DFT results

tetragonal Hf4AuGa (space group I422, no. 97) was studied in DFT-r2SCAN, where its calculated E_gap equals 0.00 eV.

cubic Cu2O (space group Pn-3m, no. 224) (+1.5% uniaxial strain along [111]) was studied in HSE12s, where its calculated smallest direct gap equals 2.269 eV. Experimentally, unstrained Cu2O (cuprite, Pn-3m) has a band gap of 2.1 eV.

Within DFT (LDA), PtN2O2 (space group R-3m) (at 3 GPa) is found to have a volume per atom of 11.5 Å³ per atom.

monoclinic In4NP3 (space group Cm, no. 8) was studied in DFT-r2SCAN, where its mean P-site bond distance (CN = 4) equals 2.537 angstrom.

rhombohedral ordered K0.2Na0.8I (space group R-3m, no. 166) was studied in DFT-HSE06, where its ΔE_f equals -1.51 eV per atom.

Within DFT-PBEsol, wolframite-type ScNbO4 (space group P2/c) (+3% biaxial strain in the (001) plane) is found to have an ε(0) of 27.7.

monoclinic CsSbO2 (space group C2/c, no. 15) was studied in DFT-r2SCAN, where its ΔE_f equals -1.64 eV per atom.

Within DFT-r2SCAN, GaTaO4 (space group Cmmm) (remark: without LO-TO splitting) is found to have an ω_max(Γ) of 839 1/cm.

Within r2SCAN-L, tetragonal Y4RuNi3 (space group P4/mmm, no. 123) is found to have a density of states within about 0.2 eV of the Fermi energy of 0.559 states/eV per atom.

Within optB88-vdW, monoclinic ordered In1.5Al0.5NP (space group Cm, no. 8) (remark: doubtful: it includes the strain energy of another functional's geometry) is found to have a ΔE_f of -0.22 eV per atom.

tetragonal PtPd2In (space group P4/mmm, no. 123) was studied in DFT-r2SCAN, where its volume per atom equals 16.0 Å³ per atom.

Sc3GaAl3Ge2 (space group P-62m) was studied in DFT-HSE06, where its calculated E_gap equals 0.00 eV.

Within DFT-PBEsol, monoclinic Ba2AgAuO4 (space group C2/m, no. 12) (+3.38% shear strain between [100] and [001]) (remark: without LO-TO splitting) is found to have an ω_max(Γ) of 558 1/cm.

Within OFR2, cubic VFe4Pd (space group F-43m, no. 216) (remark: doubtful) is found to have a density of states within about 0.2 eV of the Fermi energy of 0.891 states/eV per atom, a degree of spin polarisation around E_F of -13.53 % and a highest spin moment of any atom of 1.969 Bohr magnetons.

Within PET-MAD-S 1.6 (machine-learned potential), tetragonal SrTiPt2Al (space group I-4m2, no. 119) is found to have a Hill-averaged shear modulus G_H of 36.95 GPa, a Hill-averaged Young's modulus of 98.40 GPa, an elastic stiffness c11 of 134.6 GPa, an elastic stiffness c12 of 78.14 GPa, an elastic stiffness c13 of 79.13 GPa and an elastic stiffness c33 of 133.8 GPa.

Within PET-MAD-S 1.6 (machine-learned potential), hexagonal HfNbCSn (space group P-6m2, no. 187) is found to have a bulk modulus K of 131 GPa.